Q: What does r2SCAN+rVV10 give for HBr-treated amorphous InGaZnO₄ (bare before treatment, 0.9 HBr/nm² adsorbed) (1.16 nm^2 surface supercell) (remark: from a provisional projection; one patch of a glass that a learned potential made)?
A: The mean ICOHP per Br–Zn bond, added Br with 2 Zn neighbours is -1.61 eV and the avg. Br-Zn bond order from ICOBI, added Br on 2 Zn is 0.27.

Q: What does r2SCAN+rVV10 give for hydroxylated wurtzite ZnO(0001), with 5.6 bridging OH per nm², after replacing 1.8 OH per nm² by Br (1.08 nm² cell) (remark: a rebuilt layer, which a real surface needn't reach; from a provisional projection; the polar slab has an unscreened field)?
A: The mean ICOHP per Br–Zn bond, added Br with 2 Zn neighbours is -1.20 eV and the avg. Br-Zn bond order from ICOBI, added Br on 2 Zn is 0.21.